Computed values

We ran PET-OMAD-S+D3(BJ) (machine-learned potential) on the Ga₂AlP₃ (100) surface (#119) (film 5.8 angstroms in thickness) and found that its surface energy is 1.26 J/m2.

When the Ni₃Fe (100) surface (#59) (film 4.0 angstroms in thickness) is calculated with PW91, the work function is 4.85 eV.